Calculated properties

Formula  Space group  Case  Method  Remark  Highest-frequency Γ mode without LO–TO splitting [cm-1]
ordered MoSSe₀.₅Te₀.₅  P3m1, trigonal  -  DFT (LDA)  without LO-TO splitting  439
Al1 O3 Sc1  Cm, monoclinic  -  DFT-PBE  without LO-TO splitting  775
O4 Si1 Ti1  Cmmm, orthorhombic  -  rigid-ion Morse (force field)  without LO-TO splitting  953
Ag1 Cd1 Li2  F4̄3m, cubic  -  DFT-PBEsol  without LO-TO splitting  357
Ti2Ag  I4/mmm  +3% uniaxial strain along [110]  PET-OMat-S (machine-learned potential)  without LO-TO splitting  284
B6 Sb1  R3̄m, rhombohedral  -  PET-MAD-S 1.6+D3(BJ) (machine-learned potential)  without LO-TO splitting  1008
AuGaAl  F-43m  -  SevenNet-0 (machine-learned potential)  without LO-TO splitting  187
ordered Ga₀.₅Al₀.₅P  P4̄m2, tetragonal  -  DFT-PBEsol  without LO-TO splitting  435